Calculated properties

Q: What does WC give for BiFe₂AlO₆ (space group P4/mmm)?
A: The D(E) averaged from about 0.2 eV below to about 0.2 eV above EF is 0.441 states/eV per atom, the near-EF spin polarization is -34.12 % and the largest local magnetic moment (spin contribution) is 2.513 μB.

Q: What does r2SCAN meta-GGA give for RuFeP2 (space group P21/m) (+1% biaxial strain in the (001) plane, other dimensions held)?
A: The D(E) averaged from about 0.2 eV below to about 0.2 eV above EF is 0.339 states/eV per atom, the near-EF spin polarization is -16.74 % and the largest local magnetic moment (spin contribution) is 0.632 μB.

Q: What does r²SCAN+D4 give for MgLuCu₂ (space group P4/mmm)?
A: The D(E) averaged from about 0.2 eV below to about 0.2 eV above EF is 0.459 states/eV per atom, the average vF is 6.707 10⁵ m/s and the relative energy vs. the Fm3̄m polymorph is 40.99 meV per atom.

Task: estimate the r2SCAN meta-GGA result for Au₆Al (space group R3̄) (at p = 5 GPa).
Answer: D(E) averaged from about 0.2 eV below to about 0.2 eV above EF 0.306 states/eV per atom

Q: What does HSE06 hybrid DFT give for Co6CAs2 (space group P-31m) (at 10 GPa)?
A: The D(E) averaged from about 0.2 eV below to about 0.2 eV above EF is 0.306 states/eV per atom, the near-EF spin polarization is -32.31 % and the largest local magnetic moment (spin contribution) is 1.894 μB.

Q: What does r2SCAN meta-GGA give for Mn₂SiGe (space group P2₁)?
A: The D(E) averaged from about 0.2 eV below to about 0.2 eV above EF is 0.363 states/eV per atom, the near-EF spin polarization is -28.14 % and the largest local magnetic moment (spin contribution) is 2.446 μB.

Q: What does r2SCAN meta-GGA give for In₄GaP₄Bi (space group R3m) ((0001)-plane biaxial strain: -3%, cell clamped out of plane)?
A: The D(E) averaged from about 0.2 eV below to about 0.2 eV above EF is 0.149 states/eV per atom, the elastic strain energy is 22.95 meV per atom and the mean biaxial stress (tension positive) is -4.760 GPa.

Q: What does r2SCAN meta-GGA give for MgAu5P (space group P4/mmm)?
A: The D(E) averaged from about 0.2 eV below to about 0.2 eV above EF is 0.336 states/eV per atom.

Q: What does OFR2 give for VMn₂GaO₆ (space group R3)?
A: The D(E) averaged from about 0.2 eV below to about 0.2 eV above EF is 0.312 states/eV per atom, the near-EF spin polarization is 100 % and the largest local magnetic moment (spin contribution) is 4.049 μB.

Q: What does DFT (PBEsol) give for Sc₅Pt₄Li (space group P4/mmm)?
A: The D(E) averaged from about 0.2 eV below to about 0.2 eV above EF is 0.697 states/eV per atom.

Experiment gives unstrained MnS2 (pyrite, Pa-3) an ordered moment of 5 μB (for Mn).
Task: estimate the LDA+SOC result for manganese disulphide (MnS₂) (space group P6₃mc) (-3.6% biaxial strain parallel to (0001)).
Answer: D(E) averaged from about 0.2 eV below to about 0.2 eV above EF 0.607 states/eV per atom, largest local magnetic moment (spin contribution) 2.363 μB and maximum absolute local orbital moment 0.002 μB

Task: estimate the r2SCAN meta-GGA result for Cr₄RhPt (space group F4̄3m).
Answer: D(E) averaged from about 0.2 eV below to about 0.2 eV above EF 0.833 states/eV per atom